monoclinic K1 Nb3 O12 Th2 in C2/c, window: 120 400 by r2SCAN meta-GGA -> Raman shift of the strongest line from 120 to 400 cm⁻¹ 292 cm^-1, Raman scattering efficiency of the strongest peak in the 120–400 cm⁻¹ range 115.4 10⁻⁹ per cm and steradian, total Raman efficiency S_tot in the 120–400 cm⁻¹ window without LO lines 581.7 10⁻⁹ per cm and steradian, area of the dominant Raman band in the 120–400 cm⁻¹ window normalised to the whole-spectrum area 8 %, ω_max(Γ) without LO-TO splitting 826 cm^-1
monoclinic Au1 H2 Na1 S2 in C2, window: 120 400 by r2SCAN meta-GGA (remark: with a line 90% as strong at 255 cm⁻¹) -> Raman shift of the strongest line from 120 to 400 cm⁻¹ 344 cm^-1
trigonal Cl3 In1 K1 in P312, window: 120 400 by r2SCAN meta-GGA -> Raman shift of the strongest line from 120 to 400 cm⁻¹ 171 cm^-1, Raman scattering efficiency of the strongest peak in the 120–400 cm⁻¹ range 145.3 10⁻⁹ per cm and steradian, total Raman efficiency S_tot in the 120–400 cm⁻¹ window without LO lines 393.1 10⁻⁹ per cm and steradian, area of the dominant Raman band in the 120–400 cm⁻¹ window normalised to the whole-spectrum area 22 %, ω_max(Γ) without LO-TO splitting 313 cm^-1
monoclinic K1 O12 Th2 V3 in C2/c, window: 120 400 by r2SCAN meta-GGA (remark: with a line 88% as strong at 331 cm⁻¹) -> Raman shift of the strongest line from 120 to 400 cm⁻¹ 350 cm^-1
orthorhombic F2 I1 Li1 O2 in Pnna, window: 120 400 by r2SCAN meta-GGA -> Raman shift of the strongest line from 120 to 400 cm⁻¹ 397 cm^-1, Raman scattering efficiency of the strongest peak in the 120–400 cm⁻¹ range 56.1 10⁻⁹ per cm and steradian, total Raman efficiency S_tot in the 120–400 cm⁻¹ window without LO lines 211.2 10⁻⁹ per cm and steradian, area of the dominant Raman band in the 120–400 cm⁻¹ window normalised to the whole-spectrum area 5 %, ω_max(Γ) without LO-TO splitting 867 cm^-1
orthorhombic Li2 O6 Te1 Ti1 in Pnn2 by r2SCAN+rVV10 (remark: with a line 98% as strong at 298 cm⁻¹) -> Raman shift of the strongest line from 120 to 400 cm⁻¹ 253 cm^-1
orthorhombic Br5 Cl1 Ga2 Sr1 in P2₁2₁2₁, window: 120 400 by r2SCAN+rVV10 -> Raman shift of the strongest line from 120 to 400 cm⁻¹ 180 cm^-1, Raman scattering efficiency of the strongest peak in the 120–400 cm⁻¹ range 446.8 10⁻⁹ per cm and steradian, total Raman efficiency S_tot in the 120–400 cm⁻¹ window without LO lines 891.3 10⁻⁹ per cm and steradian, area of the dominant Raman band in the 120–400 cm⁻¹ window normalised to the whole-spectrum area 35 %, ω_max(Γ) without LO-TO splitting 333 cm^-1
orthorhombic Cl2 F3 Rb2 Sb1 in Cmc2₁ by r2SCAN meta-GGA (remark: with a line 83% as strong at 220 cm⁻¹) -> Raman shift of the strongest line from 120 to 400 cm⁻¹ 187 cm^-1
ferroelectric LiNbO₃ in R3c by r2SCAN meta-GGA (remark: with a line 83% as strong at 156 cm⁻¹) -> Raman shift of the strongest line from 120 to 400 cm⁻¹ 252 cm^-1
orthorhombic C2 Cs1 N2 O2 Rb1 in Pma2 by r2SCAN meta-GGA (remark: with a line 95% as strong at 121 cm⁻¹) -> Raman shift of the strongest line from 120 to 400 cm⁻¹ 156 cm^-1
ferroelectric LiTaO3 in R3c by r2SCAN meta-GGA (remark: with a line 98% as strong at 145 cm⁻¹) -> Raman shift of the strongest line from 120 to 400 cm⁻¹ 215 cm^-1
rhombohedral Ba1 Cl6 In2 in R3̄, window: 120 400 by DFT (PBEsol) -> Raman shift of the strongest line from 120 to 400 cm⁻¹ 165 cm^-1, Raman scattering efficiency of the strongest peak in the 120–400 cm⁻¹ range 302.0 10⁻⁹ per cm and steradian, total Raman efficiency S_tot in the 120–400 cm⁻¹ window without LO lines 781.6 10⁻⁹ per cm and steradian, area fraction of the most intense Raman band in the 120–400 cm⁻¹ range among all bands above 50 cm⁻¹ (excluding longitudinal modes) 29 %, ω_max(Γ) without LO-TO splitting 315 cm^-1